compound & symmetry & functional & result \\
\hline
LaSc5Ir4 & P4/mmm, tetragonal & DFT-r2SCAN & per-atom electron population of the occupied La(5d) states 2.7; La 5d-band center vs. E_F (occupied states) -1.08 eV; per-atom electron population of the occupied La(4f) states 0.1; La 4f-band center vs. E_F (occupied states) -0.65 eV; per-atom electron population of the occupied Sc(3d) states 1.8; Sc 3d-band center vs. E_F (occupied states) -2.77 eV \\
BaEu(OH)2Cl2 & P3m1, trigonal & DFT-r2SCAN & per-atom electron population of the occupied O(2p) states 5.0; barycentre of the filled part of the O 2p band referenced to the valence band edge E_v -6.04 eV; per-atom electron population of the occupied H(1s) states 0.3; barycentre of the filled part of the H 1s band referenced to the valence band edge E_v -8.77 eV; per-atom electron population of the occupied Cl(3p) states 5.6; barycentre of the filled part of the Cl 3p band referenced to the valence band edge E_v -5.92 eV \\
SrSnO3 & P21/c, monoclinic & DFT-r2SCAN & per-atom electron population of the occupied Sn(5s) states 0.7; barycentre of the filled part of the Sn 5s band referenced to the valence band edge E_v -5.85 eV; per-atom electron population of the occupied Sn(5p) states 0.9; barycentre of the filled part of the Sn 5p band referenced to the valence band edge E_v -3.15 eV; per-atom electron population of the occupied O(2p) states 5.1; barycentre of the filled part of the O 2p band referenced to the valence band edge E_v -1.53 eV \\
K2PuZrS4 & P2/m & DFT-r2SCAN & per-atom electron population of the occupied S(3p) states 4.8; S 3p-band center vs. E_F (occupied states) -4.07 eV \\
ZrTi4Ni & P4/mmm, tetragonal & DFT-r2SCAN & per-atom electron population of the occupied Zr(4d) states 3.3; Zr 4d-band center vs. E_F (occupied states) -1.43 eV; per-atom electron population of the occupied Ti(3d) states 2.9; Ti 3d-band center vs. E_F (occupied states) -1.41 eV; per-atom electron population of the occupied Ni(3d) states 8.8; Ni 3d-band center vs. E_F (occupied states) -2.53 eV \\
CaLa2FeO6 & P-1, triclinic & r2SCAN+U & per-atom electron population of the occupied O(2p) states 4.9; barycentre of the filled part of the O 2p band referenced to the valence band edge E_v -2.33 eV \\
PbFCl-type EuOCl & - & DFT-r2SCAN & per-atom electron population of the occupied Eu(5d) states 1.2; Eu 5d-band center vs. E_F (occupied states) -2.87 eV; per-atom electron population of the occupied Eu(4f) states 6.2; Eu 4f-band center vs. E_F (occupied states) -1.18 eV; per-atom electron population of the occupied O(2p) states 4.8; O 2p-band center vs. E_F (occupied states) -2.13 eV \\
ZrNbGe & I4/mmm, tetragonal & DFT-r2SCAN & per-atom electron population of the occupied Ge(4p) states 3.0; Ge 4p-band center vs. E_F (occupied states) -2.94 eV \\
Bi2CdHfO6 & R3, rhombohedral & DFT-r2SCAN & per-atom electron population of the occupied Hf(5d) states 1.7; barycentre of the filled part of the Hf 5d band referenced to the valence band edge E_v -3.21 eV; per-atom electron population of the occupied O(2p) states 5.0; barycentre of the filled part of the O 2p band referenced to the valence band edge E_v -2.36 eV \\
RbGaBr4 & Pnma, orthorhombic & r2SCAN+rVV10 & per-atom electron population of the occupied Rb(4p) states 6.0; barycentre of the filled part of the Rb 4p band referenced to the valence band edge E_v -9.12 eV; per-atom electron population of the occupied Ga(4s) states 0.9; barycentre of the filled part of the Ga 4s band referenced to the valence band edge E_v -6.92 eV; per-atom electron population of the occupied Ga(4p) states 1.6; per-atom electron population of the occupied Br(4p) states 5.4 \\
TlHgScCl6 & P-31c, trigonal & r2SCAN+rVV10 & per-atom electron population of the occupied Cl(3p) states 5.5; barycentre of the filled part of the Cl 3p band referenced to the valence band edge E_v -2.11 eV \\
La3Pd5 & P-62m, hexagonal & DFT-r2SCAN & per-atom electron population of the occupied La(5d) states 2.0; La 5d-band center vs. E_F (occupied states) -2.57 eV; per-atom electron population of the occupied La(4f) states 0.2; La 4f-band center vs. E_F (occupied states) -2.54 eV; per-atom electron population of the occupied Pd(4d) states 9.3; Pd 4d-band center vs. E_F (occupied states) -3.19 eV \\